At the DFT-PBEsol level, a (11-20) slab of BaLaNO in R3m (slab thickness = 7.5 Å) shows a surface energy of 0.76 J/m2. According to DFT (r2SCAN), a neutral Ni-on-Zr antisite in ZrNiInSe3 in Cmcm (36-atom cell) has a density of states within about 0.4 eV of the Fermi level of 0.606 states/eV per atom. According to DFT-PBEsol, TiVO4 in Pca21 has a largest spin moment on one atom of 0.791 μB. According to AM05, Sr3HfNb2O9 in P4/mmm has a density of states within about 0.4 eV of the Fermi level of 0.171 states/eV per atom. According to DFT (r2SCAN), a (10-10) film of Mn2Fe3Al4 (about 14 Å thick (on the ordered crystal's own axes), with In for the outermost Al) (remark: doubtful) has a work function of 4.45 eV. At the hybrid DFT (HSE06) level, In2B5N7 in Cm (remark: doubtful: this method may have relaxed the cell to another structure than the given one) shows a theoretical widest gap near the Fermi level of 2.173 eV and a theoretical gap between filled and empty levels of 2.173 eV. At the DFT (r2SCAN) level, SrRh2O6 in P-31m shows a density of states within about 0.2 eV of the Fermi level of 0.487 states/eV per atom, a spin polarisation near the Fermi level of -91.13 % and a largest spin moment on one atom of 0.919 μB. At the GFN1-xTB (tight binding) level, ordered PbTe0.875Se0.125 in Fmm2 shows a highest zone-centre vibration of the computed cell of 165.5 cm⁻¹ and an energy of mixing from PbTe and PbSe in the Cmcm structure of -0.301 meV/atom. According to hybrid DFT (HSE06), Pt4Cu in C2/m (remark: doubtful: the average over energy may be far from the value at the Fermi level itself, and can even change the other way) has a density of states within about 0.4 eV of the Fermi level of 0.653 states/eV per atom. At the HSE03 level, a (100) slab of Hf2Ga2Al in Fdd2 (slab thickness = 9.3 Å) shows a theoretical band gap of 0.00 eV. According to PET-OMAD-S (machine-learned potential), Ga4AlN2As3 in R3m has a lowest optical phonon at the zone centre (negative if imaginary) of 43.27 cm⁻¹. At the r2SCAN+rVV10 level, the neutral V_Ni defect in La2RhNiB2N2 in P-4m2 (supercell size: 32 atoms, reference: pure elements) shows a formation energy of 2.11 eV. At the DFT (r2SCAN) level, V3Te in Pm-3n shows a bulk modulus of 191 GPa. At the SevenNet-l3i5 (machine-learned potential) level, TiTa3W2N6 in P3m1 shows a formation energy of -0.89 eV/atom. According to DFT-PBEsol, SrCaMgPBi in Cmc21 has a formation energy of -0.93 eV/atom. According to MACE-MPA-0 (machine-learned potential), the Nb_Zr defect in Sc4ZrRh5 in P4/mmm (site fraction 1/4) has a substitution energy of 1.18 eV.